According to ωB97M-V/SMD//B3LYP-D4, the aqueous cleavage of the Si-O bond of Si(CH3)(OH)2-OSi(OH)3 (a cluster model of a low-k organosilicate) by HO2⁻ (keeping its O-O bond) (3 further explicit waters, etchant at 1 mol/L, associative path) (remark: this method missed its lab check) has a G_rel of the reactant complex (RC) at 25 °C, with the infinitely separated reactants set to zero of -19.4 kJ mol⁻¹, a ΔG‡(TS1) vs. separated reactants (Si–O formation, 25 °C) of 20.3 kJ mol⁻¹, a free energy ΔG of the reaction intermediate referenced to infinitely separated reactants (adduct, 25 °C) of 12.6 kJ mol⁻¹, a Gibbs free energy of TS2 (Si–O bond cleavage with H transfer) relative to the separated reactants at 25 °C of 50.4 kJ mol⁻¹ and a ΔG of the product complex vs. separated reactants (25 °C) of 7.1 kJ mol⁻¹.
According to LC-ωPBE-D3(BJ)/SMD//B3LYP-D4, HF-mediated aqueous cleavage of the Si-O bond, deposited-SiO2 cluster model Si(OH)3-OC2H5 (3 additional explicit water molecules, 1 M etchant, associative mechanism) (remark: this method missed its lab check) has a G_rel of the reactant complex (RC) at 25 °C, with the infinitely separated reactants set to zero of 15.4 kJ mol⁻¹, a ΔG‡(TS1) vs. separated reactants (Si–F formation, 25 °C) of 70.4 kJ mol⁻¹, a relative free energy ΔG of the adduct IM1 at 25 °C (separated reactants taken as zero) of 53.3 kJ mol⁻¹, a second-intermediate free energy referenced to the free reactants (adduct, 25 °C) of 23.5 kJ mol⁻¹, a Gibbs energy ΔG of the Si–O bond-breaking transition state TS3 at 25 °C referenced to infinitely separated reactants of 29.3 kJ mol⁻¹ and a ΔG of the product complex vs. separated reactants (25 °C) of -1.5 kJ mol⁻¹.
According to LC-ωPBE-D3(BJ)/SMD//B3LYP-D4, the aqueous cleavage of the Ti-N bond of Ti(OH)3-NHTi(OH)3 (a cluster model of the oxidised surface of a nitride of Ti) by HF2⁻ with NH4⁺ (pathway with the new ligand coordinating to the metal first, 3 additional explicit waters, preformed etchant complex at 1 mol/L) (remark: this method missed its lab check; includes the metal's uptake of water; the metal may hold too few waters; forms with a further bridge, which can be much lower, were left out) has a G_rel of the reactant complex (RC) at 25 °C, with the infinitely separated reactants set to zero of -28.8 kJ mol⁻¹, a ΔG‡(TS1) vs. separated reactants (Ti–F formation, 25 °C) of -15.4 kJ mol⁻¹, a ΔG of the first intermediate (bond unbroken, new non-aqua ligand on the metal) vs. separated reactants at 25 °C of -63.0 kJ mol⁻¹, a relative free energy of TS2 at 25 °C (Ti-F bond formation, separated reactants taken as zero) of -41.2 kJ mol⁻¹, a relative Gibbs energy ΔG of INT2 (bond uncleaved, incoming non-water group bound to the metal, 25 °C, separated reactants as zero) of -82.6 kJ mol⁻¹ and a ΔG of the product complex vs. separated reactants (25 °C) of -139.3 kJ mol⁻¹.
According to LC-ωPBE-D3(BJ)/SMD//B3LYP-D4, the aqueous cleavage of the Ge-Ge bond of GeH-Ge at a corner of a ten-atom cage cut from germanium and capped with H, as on a (111) face (a cluster model of germanium) by water (3 further explicit waters, in pure water, direct path with no adduct) (remark: this method missed its lab check) has a G_rel of the reactant complex (RC) at 25 °C, with the infinitely separated reactants set to zero of 12.8 kJ mol⁻¹, a Gibbs free energy of the intermediate (bond cleaved, new group on the central atom) relative to the separated reactants at 25 °C of 181.3 kJ mol⁻¹, a ΔG‡(TS2, H transfer) measured from the separated reactants at 25 °C of 167.0 kJ mol⁻¹ and a ΔG of the product complex vs. separated reactants (25 °C) of 50.9 kJ mol⁻¹.